First-principles data

Within HSE, zinc-blende CdSe [F-43m] is found to have a calculated smallest direct gap of 1.47 eV, a calculated band gap with SOC of 1.34 eV, a ρ_calc of 5.48 g cm⁻³ and a signed distance to the hull of all other phases (positive above) of -432 meV per atom. In the lab, CdSe (F-43m) shows a band gap of 1.7 eV (sphalerite, 300 K, direct), a band gap of 1.7 eV (zincblende, 300 K) and a density of 5.74 g/cm³ (zincblende, 300 K).

Within HSE, ordered LaI0.5Cl2.5 [Pm] is found to have a calculated smallest direct gap of 4.68 eV and a calculated band gap with SOC of 4.43 eV.

chalcopyrite InAgTe2 was studied in r²SCAN+rVV10, where its calculated smallest direct gap equals 0.56 eV. As measured, it has a smallest direct gap of 1.12 eV (300 K, absorption).

ZnSbBr [Cmcm] was studied in rev-vdW-DF2, where its calculated smallest direct gap equals 0.39 eV.

In2GeTe [I-42d] was studied in HSEsol, where its calculated smallest direct gap equals 0.49 eV, its ρ_calc equals 5.64 g cm⁻³ and its signed distance to the hull of all other phases (positive above) equals 15 meV per atom.

Within HSE, h-TiBaO3 is found to have a calculated smallest direct gap of 3.32 eV and a calculated band gap with SOC of 3.32 eV. In experiments on TiBaO3 (P4mm), the band gap is 3.4 eV. In experiments on TiBaO3 (tetragonal, P4mm), the smallest direct gap is 3.13 eV (single crystal, 298 K, from k^2 extrapolation, optical absorption edge).

normal spinel SnMg2O4 [Fd-3m] was studied in HSE, where its calculated smallest direct gap equals 3.83 eV, its ρ_calc equals 4.89 g cm⁻³ and its signed distance to the hull of all other phases (positive above) equals 40 meV per atom. Measurements on SnMg2O4 (Fd-3m) find a density of 4.74 g/cm³.

Within HSE, ThGeO4 [I41/amd] is found to have a calculated smallest direct gap of 5.99 eV and a calculated band gap with SOC of 5.73 eV.

Within HSE, gallium vanadium oxide (Ga2V3O8) [P63mc] is found to have a calculated smallest direct gap of 1.78 eV.

Within HSE, CeHCl2 [P63/mmc] is found to have a calculated smallest direct gap of 4.27 eV.

Within HSE, potassium palladium fluoride (K2PdF5) [Cmcm] is found to have a calculated smallest direct gap of 3.00 eV and a calculated band gap with SOC of 2.95 eV.

Within HSE, double perovskite WZnBa2O6 is found to have a calculated smallest direct gap of 4.58 eV.